When K2Cu2IrO6 (potassium copper iridium oxide) [#166] is calculated with r2SCAN meta-GGA, the nearest neighbours (Cu–O) is 1.80 Å, the nearest neighbours (Ir–O) is 1.92 Å and the nearest neighbours (K–O) is 2.76 Å.
We ran r2SCAN meta-GGA on La3Ru2Au [P4/mmm] and found that its nearest neighbours (La–Ru) is 3.02 Å and its nearest neighbours (La–Au) is 3.28 Å.
When Cs3Na2ZnF9 (cesium sodium zinc fluoride) [#164] is calculated with r2SCAN meta-GGA, the nearest neighbours (Zn–F) is 1.94 Å, the nearest neighbours (Na–F) is 2.25 Å and the nearest neighbours (Cs–F) is 3.05 Å.
When GdS2Br2 [#2] is calculated with r2SCAN+rVV10, the nearest neighbours (S–S) is 1.99 Å and the nearest neighbours (Gd–Br) is 2.81 Å.
We ran r2SCAN+rVV10 on C6H14CuN2O5 [#15] and found that its nearest neighbours (H–O) is 0.98 Å, its nearest neighbours (N–H) is 1.02 Å, its nearest neighbours (H–C) is 1.09 Å, its nearest neighbours (C–O) is 1.24 Å and its nearest neighbours (Cu–O) is 1.96 Å.
When Pb2ZrF8 (lead zirconium fluoride) [#62] is calculated with r2SCAN meta-GGA, the nearest neighbours (Zr–F) is 2.04 Å and the nearest neighbours (Pb–F) is 2.42 Å.
When PmDyV2O8 (promethium dysprosium vanadium oxide) [#119] is calculated with r2SCAN meta-GGA, the nearest neighbours (V–O) is 1.71 Å, the nearest neighbours (Dy–O) is 2.33 Å and the nearest neighbours (Pm–O) is 2.36 Å.
When the Ca-Ir-Sn compound CaIrSn5 [#123] is calculated with r2SCAN meta-GGA, the nearest neighbours (Ir–Sn) is 2.79 Å and the nearest neighbours (Ca–Sn) is 3.30 Å.